First-principles data

DFT-r2SCAN run on As₃Ga₂In (space group P4̄m2), In(Ga)⁰ (site 2 of 3), 24-atom host supercell finished: mean outward displacement of first-shell atoms from the defect site = 0.127 Å, largest atomic shift in the host crystal = 0.129 Å
DFT-r2SCAN run on CrRh3 (space group Pm-3m), (311) surface, 4.5 Å film (remark: doubtful) finished: net magnetization = 0.18 μ_B/atom